Q: What does PET-OMAD-S (machine-learned potential) give for CaH2 (space group Fm-3m, No. 225)?
A: The shear modulus (VRH average) is 32.98 GPa, the Young's modulus (Voigt–Reuss–Hill average) is 79.88 GPa, the elastic tensor component C11 is 92.04 GPa, the elastic tensor component C12 is 23.09 GPa, the elastic tensor component C44 is 32.02 GPa and the maximum zone-centre phonon frequency ω_max of the modelled cell is 1061 cm⁻¹.